First-principles data

Within r2SCAN+rVV10, the reaction Ga(CH3)3(g) → Ga(CH3)2* + CH3* (dissociative adsorption) at neighbouring atoms of two dimers in one row (bare Si and bare Si) on otherwise H-terminated Si(001)-(2×1) (surface cell area 2.36 nm²) is found to have a length of the new Ga-Si bond in the product of 2.40 Å and a length of the new C-Si bond in the product of 1.89 Å.